Computed values

Compound & Space group & System & Method & Result \\
\hline
Hf2TaS5Te & P3m1 & ε_biax = +1.6% in the (0001) plane, all other strains zero & rVV10 & density of states N(E) averaged over approximately E_F ± 0.2 eV 0.415 states/eV per atom; average of the two in-plane principal stresses (tension taken as positive) 2.284 GPa \\
Mg2CoAl & P63/mmc & keeping the Mg2PtAl lattice & OFR2 & density of states N(E) averaged over approximately E_F ± 0.2 eV 0.835 states/eV per atom \\
Li2PbSnO4 & P-6m2 & - & r2SCAN & density of states N(E) averaged over approximately E_F ± 0.2 eV 0.138 states/eV per atom \\
PtIrGeSi & Pm & - & PBEsol & density of states N(E) averaged over approximately E_F ± 0.2 eV 0.153 states/eV per atom \\